First-principles data

formula & symmetry & system & theory & remark & result \\
\hline
interstitial Cu near the interface of SiO2 on Si0.75Ge0.25(001) strained to Si & - & 2.3 Å into the Si0.75Ge0.25 from interface 2, bonded to 1 Ge + 5 Si at charge +1, Fermi level at the VBM of Si0.75Ge0.25, against fcc Cu & r2SCAN & one site in one model; not checked against measurements & formation energy (charge +1) 1.16 eV \\
gas-phase ligand exchange between RhF$_{6}$ and BCl$_{3}$ to form RhClF$_{5}$ and BCl$_{2}$F & - & - & ωB97X-D3(BJ) & - & Rh-Cl distance (new bond in the first product) 2.37 Å; Rh-Cl Mayer bond order (new bond in the first product) 0.64; Hirshfeld charge on the Rh in the first product 0.86 e; B-F distance (new bond in the second product) 1.32 Å; B-F Mayer bond order (new bond in the second product) 1.27; Hirshfeld charge on the B in the second product 0.25 e \\
interstitial B in the subsurface of Co/Si-terminated CoSi$_{2}$(110) & - & 1.2 B atoms/nm², lowest-energy site within 2.15 Å below the surface & RPBE on rescaled rev-vdW-DF2 geometries & the same calculation in rev-vdW-DF2 missed its lab check on pure metals; a host atom moved far off its site & absorption energy (B taken from gaseous BH3 minus 3/2 H2, negative if exothermic) 0.07 eV; energy relative to B on the surface 0.10 eV \\
aluminum nitride & - & aluminum-site nickel (NiAl), charge state -1, 2 unpaired electrons & HSE06 & from a small supercell, whose images affect the defect strongly & distance from Ni to N (the 2 nearest N) 2.00 Å; distance from Ni to N (the 3rd nearest N) 2.00 Å; distance from Ni to N (the 4th nearest N) 2.03 Å \\
nickel monosilicide & Pnma & silicon-site potassium (KSi) & RPBE on r2SCAN geometries & not checked against measurements & solution energy (against bulk K and bulk Si) 4.64 eV \\
Ta adatom on bare RuAl(110) & - & - & RPBE & the same calculation in r2SCAN+rVV10 missed its lab check on metal adatoms & adsorption energy from the free atom (negative if bound) -6.719 eV \\
Ta4N5 & I4/m & interstitial Os & r2SCAN & - & Bader charge of Os 0.91 e; magnetic moment of Os 0 μB; relaxation volume 6.1 Å³; shortest Os-N distance 2.18 Å \\
reactant complex of the gas-phase abstraction Ti(CH3)2Cp2 + Cl → Ti(CH2)(CH3)Cp2 + HCl & - & doublet spin state & ωB97X-D3(BJ) & - & C-H distance (bond that the reaction breaks) 1.20 Å; C-H Mayer bond order (bond that the reaction breaks) 0.60; Cl-H distance (bond that the reaction forms) 1.72 Å; Cl-H Mayer bond order (bond that the reaction forms) 0.36 \\
sinoite (disilicon dinitride oxide) & - & silicon-site scandium (ScSi), spin state with total moment 2 μB for defect charge +1 and 1 μB for defect charge 0 & HSE06 & - & mass-weighted displacement ΔQ between the charge states (+1/0) 1.32 amu^½ Å; largest displacement of an atom between the charge states (+1/0) 0.15 Å \\
HfSiO4 & I41/amd & P on Si's site next to P on Si's site, charge -1, spin 1/2, about C1 symmetry, nucleus: P with 3 O at 1.55 to 1.58 Å and 1 P at 2.23 Å, part of the defect, 2.23 Å from the atom with the most spin & PBEsol on HSE06 geometries & this charge is never the stable one; the isotropic part lacks core polarization; in a test radical the isotropic part was over 25% off the all-electron value & isotropic ³¹P hyperfine coupling a 558 MHz; axial ³¹P hyperfine coupling b (A∥ = a + 2b) 24.6 MHz \\
aqueous cleavage of the Si-Ge bond of Si(OH)-Ge at a corner of a ten-atom cage cut from silicon and capped with H, as on a (111) face, with Si elsewhere (a cluster model of SiGe) by HF & - & with 3 extra explicit water molecules and 1 M etchant, via an associative route & LC-ωPBE-D3(BJ)/SMD//B3LYP-D4 & this method missed its lab check; rough, as its top isn't a saddle; ωB97M-V's barriers for Ge and SiGe are far above those from measured etch rates & Gibbs energy barrier at 25 °C (largest rise from the reactants or any minimum reached first) 88.6 kJ/mol; log10 of the Eyring rate per bond in s⁻¹ (25 °C, 1 mol/L of etchant) -2.7 \\
Mn diffusion along the coincidence interface of Cu(111) with N-terminated WC-type TaN(0001) & - & matched at 4:3 surface cells, rotated by 30°, TaN strained by -0.6% and -0.6% & RPBE & the same calculation in r2SCAN missed its lab check; an idealized interface & migration barrier of the pair of substitutional Mn and a vacancy on Cu sites (along [-101]) 0.74 eV; migration barrier of the pair of substitutional Mn and a vacancy on Cu sites (along [1-21]) 0.74 eV \\
Si(100)-(2×1), with one H on each dimer atom & - & etch step (*Si)Si(OH)3 + H2O(g) + H2O(g) → *SiH + H2O(g) + Si(OH)4(g) (H2O breaking the last Si-Si back bond, with a second H2O as the proton's relay; once the site has reacted with 2 H2O), 1.18 nm² cell & ωB97M-V//r2SCAN+rVV10 with a CCSD(T) cluster correction & r2SCAN+rVV10 missed its lab check on barriers; a higher saddle may lie on the way; the saddle may be that of another motion & activation barrier (from the adsorbed state) 1.39 eV; transition-state energy (relative to the separated reactants) 0.45 eV; reverse barrier (from the adsorbed products) 2.30 eV \\
tantalum monocarbide & Fm-3m & freestanding 0.6-nm-diameter nanowire oriented along the [110] direction, 8-atom Ta$_{4}$C$_{4}$ repeat unit, axial transport at 300 K & r2SCAN & not checked against measurements; magnetic here, unlike the bulk, perhaps spuriously & ballistic conductance (Fermi level shifted by -0.2 eV) 1.08 G₀; ballistic conductance (Fermi level shifted by -0.1 eV) 0.995 G₀; ballistic conductance (Fermi level shifted by +0.1 eV) 1.23 G₀; ballistic conductance (Fermi level shifted by +0.2 eV) 2.81 G₀ \\
amorphous HfO$_{2}$ capacitor with W(110) electrodes and 6.2 excess O atoms per nm² & - & interstitial O (1.4 Å outside the electrode's outer plane; nearest its centre are O at 0.0 Å, W at 2.1 Å and W at 2.2 Å) in a stack & PBEsol on r2SCAN geometries & atoms' shifts narrowly missed their lab check; one small model of the interface; the stack has a lower, rebuilt form & initial-state W 4f binding-energy shift caused by the defect (one atom 2.1 Å from the defect's centre) 0.35 eV; initial-state W 4f binding-energy shift caused by the defect (one atom 2.2 Å from the defect's centre) 0.34 eV; initial-state W 4f binding-energy shift caused by the defect (one atom 2.3 Å from the defect's centre) 0.38 eV; initial-state Hf 4f binding-energy shift caused by the defect (mean over 2 atoms 2.4 Å from the defect's centre) 0.15 eV; initial-state O 1s binding-energy shift caused by the defect (mean over 2 atoms 2.6 Å from the defect's centre, the lower in value of 2 sorts there) -0.05 eV; initial-state O 1s binding-energy shift caused by the defect (mean over 2 atoms 2.6 Å from the defect's centre, the higher in value of 2 sorts there) 0.01 eV \\
the gas-phase abstraction SiH3N(CH3)2 + CF3 → SiH2N(CH3)2 + CHF3 & - & - & PW6B95-D3(BJ)//ωB97X-D3(BJ) & - & reaction enthalpy at 298 K -71.4 kJ/mol \\